DFT results

Formula, System, Method, Remark, log10 of k in 1/s for the activated step at a temperature of 400 °C, log10 of k in 1/s for the activated step at a temperature of 600 °C, log10 of k in 1/s for the activated step at a temperature of 800 °C, log10 of k in 1/s for the activated step at a temperature of 1000 °C
H-covered Si(001)-2×1 with rebonded SB steps, "reaction H* + H* → H2(g) (recombinative desorption) at two neighbouring rebonded atoms at a step's foot (Si-H and Si-H), 4.73 nm² cell", transition-state theory on HSE06-D3(BJ)//r²SCAN+rVV10, r2SCAN+rVV10 missed its lab check on barriers, -2.9, 1.0, 3.5, 5.2